Compound; System; Functional; Remark; log10 of the association constant at 25 °C
reaction [Ru(H₂O)₆]³⁺ + C₆H₅N₃ ⇌ [Ru(C₆H₅N₃)(H₂O)₅]³⁺ + H₂O in aqueous solution; ligand, in any protonation state: benzotriazole; r²SCAN-D4/SMD//B3LYP-D4 with no outer waters; "the same calculation in ωB97M-V/SMD missed its lab check; the method's mean absolute error on like measurements is 8.8 log units"; 8.3